DFT results

At the HSE06 level, O_N-H_i in BN in No. 216 shows a binding energy (positive if they attract) (O_N(+1) + H_i(+1) → O_N–H_i(+2)) of -0.64 eV and a binding energy (positive if they attract) (O_N(+1) + H_i(-1) → O_N–H_i(0)) of 2.31 eV. At the HSE06 level, Si_Sc-Si_Sc in bixbyite Sc2O3 (remark: the host may rearrange around Si_Sc–Si_Sc(+4)) shows a binding energy (positive if they attract) (Fermi level at the host's own trapped hole's level) of 0.89 eV. At the HSE06 level, Hf on Al's site next to Hf on Al's site in θ-Al2O3 in C2/m (remark: the host may rearrange around Hf_Al–Hf_Al(-2)) shows a binding energy (positive if they attract) (Hf_Al(-1) + Hf_Al(-1) → Hf_Al–Hf_Al(-2)) of 0.74 eV. According to HSE06, F_O-Ga_Hf in hafnium zirconium oxide HfZrO4 in No. 7 (an ordered alloy) (remark: the host may rearrange around F_O–Ga_Hf(-2)) has a binding energy (positive if they attract) (F_O(-1) + Ga_Hf(-1) → F_O–Ga_Hf(-2)) of 1.09 eV. At the r²SCAN level, Al_Ga-F_N in wurtzite GaN in No. 186 shows a binding energy (positive if they attract) (Al_Ga(0) + F_N(+2) → Al_Ga–F_N(+2)) of 0.01 eV and a binding energy (positive if they attract) (Al_Ga(0) + F_N(0) → Al_Ga–F_N(0)) of 0.24 eV. According to PBE0, Sn_Ga-v_In in indium gallium zinc oxide InGaZnO4 in No. 10 (an ordered alloy) (remark: the host may rearrange around Sn_Ga–v_In(+1); Sn_Ga–v_In can rearrange into a lower defect; the host may rearrange around v_In(0)) has a binding energy (positive if they attract) (Sn_Ga(+1) + v_In(0) → Sn_Ga–v_In(+1)) of 0.21 eV. According to HSE06, Nb_Hf-Sn_Hf in monoclinic HfO2 has a binding energy (positive if they attract) (Fermi level at the host's own trapped hole's level) of 0.05 eV, a binding energy (positive if they attract) (Fermi level at mid-gap) of 0.11 eV, a binding energy (positive if they attract) (Fermi level at the conduction band's bottom) of -0.27 eV and a binding energy (positive if they attract) (between neutral defects) of 0.08 eV. At the HSE06 level, v_Si-Li_i in α-quartz SiO2 in No. 154 (remark: the host may rearrange around v_Si–Li_i(+1)) shows a binding energy (positive if they attract) (Fermi level at the valence band's top) of -0.09 eV. According to r²SCAN, v_Ti-H_i in anatase TiO2 (remark: the host may rearrange around v_Ti–H_i(+1); the host may rearrange around v_Ti(0)) has a binding energy (positive if they attract) (v_Ti(0) + H_i(+1) → v_Ti–H_i(+1)) of 0.81 eV. At the HSE06 level, In_Ga-S_As in ZB GaAs shows a binding energy (positive if they attract) (Fermi level at the valence band's top) of 0.14 eV, a binding energy (positive if they attract) (Fermi level at mid-gap) of 0.14 eV, a binding energy (positive if they attract) (Fermi level at the conduction band's bottom) of 0.14 eV and a binding energy (positive if they attract) (between neutral defects) of 0.14 eV. At the r²SCAN level, a vacancy of As next to interstitial H in cubic BAs in F-43m (remark: v_As–H_i(-1) can rearrange into a lower defect; v_As–H_i can rearrange into a lower defect; v_As(0) can rearrange into a lower defect) shows a binding energy (positive if they attract) (v_As(0) + H_i(-1) → v_As–H_i(-1)) of 3.80 eV. At the r²SCAN level, Al_Si-N_O in HfSiO4 in No. 141 (remark: the host may rearrange around Al_Si–N_O(+2)) shows a binding energy (positive if they attract) (Al_Si(0) + N_O(+2) → Al_Si–N_O(+2)) of 2.82 eV. At the PBE0 level, F_O-N_O in sinoite (Si2N2O) (remark: F_O–N_O(-2) has rearranged away from the named sites) shows a binding energy (positive if they attract) (F_O(-1) + N_O(-1) → F_O–N_O(-2)) of -0.41 eV. At the HSE06 level, Cl_C-v_C in 4H-SiC in No. 186 (remark: Cl_C–v_C(-1) has rearranged away from the named sites) shows a binding energy (positive if they attract) (Cl_C(0) + v_C(-1) → Cl_C–v_C(-1)) of 2.90 eV. At the HSE06 level, N_O-v_O in hexagonal La2O3 in No. 164 (remark: a level of N_O–v_O may be missing) shows a binding energy (positive if they attract) (Fermi level at mid-gap) of 0.30 eV, a binding energy (positive if they attract) (Fermi level at the conduction band's bottom) of -0.22 eV and a binding energy (positive if they attract) (between neutral defects) of 2.02 eV. According to PBE0, Ta_Zr-O_i in m-ZrO2 has a binding energy (positive if they attract) (Ta_Zr(+1) + O_i(+1) → Ta_Zr–O_i(+2)) of -0.17 eV and a binding energy (positive if they attract) (Ta_Zr(+1) + O_i(-2) → Ta_Zr–O_i(-1)) of 0.44 eV.